Task: estimate the PBE0@PBE result for a sheet of BiSbTe3 (space group C2/m) (1 layer).
Answer: electron affinity 3.8 eV